Calculated properties

DFT-PBE gives indium substituting for silicon (In_Si) in Ge₅Si (space group Cm, No. 8) (+1.5% equibiaxial strain in (112̄0) ∥ cubic {110}, replacing 1 in every 4) an a-axis lattice constant of 7.104 angstrom, a cell parameter along the b axis of 4.064 angstrom, a cell length c of 10.03 angstrom, an average of the 4 shortest interatomic distances from the doping site of 2.610 angstrom and a per-atom volume change ΔV/V_0 of 1.158 %. DFT-PBEsol gives MgHf₂O₅ (space group Cmcm, No. 63) a lowest optical-branch frequency at the BZ center (negative for an imaginary mode) of 66.37 cm⁻¹. DFT-PBEsol gives aluminum substituting for nickel (Al_Ni) in NiCuSb₂ (space group P3̄m1, No. 164) (25% Al substitution) a DOS within ~0.4 eV of E_F of 0.411 states/eV per atom. PET-MAD-S 1.6 (machine-learned potential) gives a neutral arsenic-on-phosphorus antisite defect (As_P) (site 2 of 2) in Ga₃AlP₂As₂ (space group R3m, No. 160) (relative to the pure elements, supercell of 32 atoms) a ΔE_f of 0.15 eV.